r2SCAN ΔSCF on r2SCAN+rVV10 geometries gives a Cl atom (bonded to 3 Cu of the surface; one of 3 alike) of reacted PCl3 (split into P (on Cu) and 3 × Cl (on Cu)) on pristine copper (111) substrate (coverage 1.14 per nm²) (remark: its lab check passed, but had no case like this; other products may be lower) a BE(Cl 2p3/2) relative to the Fermi edge with single-line experimental calibration of 198.24 eV.